Computed values

formula  symmetry  functional  energy relative to the composition-weighted average of PtAlGe and PtGaGe in their F-43m forms [meV atom⁻¹]
cubic Pt<sub>4</sub>Al<sub>3</sub>GaGe<sub>4</sub>  P-43m  GGA-PBEsol  0.214